Calculated properties

a free-standing (111) film of 5 cation layers cut from polar orthorhombic (Pca21) Hf0.5Zr0.5O2, polar axis c, Hf and Zr in alternate planes, with 1 × (O²⁻ added on the positive face and O²⁻ taken off on the negative face) per 45 Å² cell by LDA on r2SCAN+rVV10 geometries (remark: not checked against measurements; includes the effect of the field from its faces' net charge) → excess energy per surface area (mean of both faces, relative to the crystal) 1.575 J/m², energy relative to the bulk monoclinic (P21/c) phase 489.4 meV per cation, energy change from the bare film (per pair of charges put on the faces, negative if favorable) -0.089 eV
isolated slab with 3 metal-atom layers built from bulk ferroelectric Pca21 ZrO$_{2}$ in the (001) orientation, polar axis c, bare by LDA on r2SCAN+rVV10 geometries (remark: not checked against measurements; includes the effect of the field from its faces' net charge; it may have no barrier to the lower form; only metastable) → excess energy per surface area (mean of both faces, relative to the crystal) 2.316 J/m², energy relative to the bulk monoclinic (P21/c) phase 1326.6 meV per cation
free-standing (0001) La$_{2}$O$_{3}$ slab (hexagonal, P-3m1) comprising 4 cation layers, indexed on a 3.9 × 3.9 × 6.1 Å cell, 2×2 cell, with 1 × (O replaced by 2 Cl) on each face per 53 Å² cell by one-shot HSE06 on r2SCAN+rVV10 orbitals and geometries (remark: not checked against measurements; the film left that phase as it relaxed, and what it became depends on the search) → excess energy per surface area (mean of both faces, relative to the crystal and free HCl and H2O at 0 K) -0.075 J/m², energy relative to the bulk hexagonal (P-3m1) phase and free HCl and H2O at 0 K -31.2 meV per cation, energy change from the bare film (per O replaced by 2 Cl, taking up HCl and giving off H2O, negative if favorable) -2.658 eV
free-standing wurtzite (P6_3mc) ZnO(0001) slab with 6 cation layers, bare by LDA on r2SCAN+rVV10 geometries (remark: not checked against measurements; the relaxation didn't fully converge; unsure, as the film's gap is nearly or fully closed in r2SCAN+rVV10; includes the effect of the field from its faces' net charge; it may have no barrier to the lower form; only metastable) → excess energy per surface area (mean of both faces, relative to the crystal) 1.663 J/m², energy relative to the bulk wurtzite (P63mc) phase 312.7 meV per cation
isolated slab with 2 metal-atom layers built from bulk ferroelectric Pca21 HfO$_{2}$ in the (111) orientation, polar axis c, with 4 × (O replaced by 2 F) on each face per 45 Å² cell by r2SCAN on r2SCAN+rVV10 geometries (remark: not checked against measurements; includes the effect of the field from its faces' net charge; it may have no barrier to the lower form; only metastable) → excess energy per surface area (mean of both faces, relative to the crystal and free HF and H2O at 0 K) -0.844 J/m², energy relative to the bulk monoclinic (P21/c) phase and free HF and H2O at 0 K -529.9 meV per cation, energy change from the bare film (per O replaced by 2 F, taking up HF and giving off H2O, negative if favorable) -1.547 eV